## amorphous In-Ga-Zn oxide (In:Ga:Zn = 1:4:1), Ga atom (bonded to 4 O; 2.98 Å from the defect) at an O vacancy holding one H (charge -1; as H on metal; the missing O was bonded to 2 Ga and 1 Zn; nearest metals Ga at 1.3 Å, Ga at 1.7 Å, Zn at 2.1 Å, Ga at 3.0 Å and Ga at 3.5 Å)
HSE06 on r2SCAN geometries results
remark: such values missed their lab check; a learned potential made the glass; metals trap two of the electrons, and in HSE06 such forms are almost never as stable as charge +1
⁷¹Ga quadrupolar coupling constant C_Q: -18.0 MHz

## am-Ga₂O₃, Ga atom (bonded to 4 O at 1.79 to 1.88 Å), sample 8, generated by quenching, no defect introduced
r2SCAN with semicore states results
remark: such values missed their lab check; a learned potential made the glass; the sign means little, as η is near 1
⁷¹Ga quadrupolar coupling constant C_Q: 14.0 MHz

## amorphous indium gallium oxide with an atomic In:Ga ratio of 1:5, Ga atom (bonded to 5 O; 3.99 Å from the defect) at interstitial H (charge +1; as a hydroxyl; nearest metals Ga at 2.3 Å, In at 2.4 Å, Ga at 2.5 Å, In at 2.7 Å and Ga at 2.8 Å)
LAK on r2SCAN geometries results
remark: such values missed their lab check; a learned potential made the glass
⁷¹Ga quadrupolar coupling constant C_Q: 29.1 MHz

## amorphous gallium zinc oxide with an atomic Ga:Zn ratio of 1:1, Ga atom (bonded to 4 O at 1.80 to 1.89 Å), sample 4, generated by quenching, no defect introduced
r2SCAN with semicore states results
remark: such values missed their lab check; a learned potential made the glass
⁷¹Ga quadrupolar coupling constant C_Q: 20.4 MHz